First-principles data

When the O interstitial near the SiO2/4H-SiC(11-20) interface (1.7 Å into the 4H-SiC from interface 2, bonded to 3 Si at charge +2, bonded to 1 C + 1 Si at charge -2) is calculated with HSE06 (remark: one site in one model; a metastable level; includes a wider rearrangement of the stack; the defect moves or rebonds away from this site; not converged with the cell's size; this method missed its lab check), the vertical level above valence band of 4H-SiC (charge +2 to +1) is 2.24 eV, the relaxation energy after the vertical transition (charge +2 to +1) is 0.78 eV, the vertical level above valence band of 4H-SiC (charge +1 to +2) is 0.57 eV, the relaxation energy after the vertical transition (charge +1 to +2) is 0.90 eV and the mass-weighted displacement ΔQ between the charge states (+2/+1) is 2.8 amu^½ Å.